Calculations on Cu3Al in Pmmn with RPBE on rescaled r2SCAN geometries yield a bulk density of states at the Fermi energy of 0.336 states/(eV atom).